Computed values

Compound  Method  Separation work [J/m2]  Shortest film–substrate distance [Å]  Dipole potential step across the interface [eV]
perovskite LaRhO3(100)/cubic ZnS(110) junction  r2SCAN+rVV10  1.60  2.04  -0.368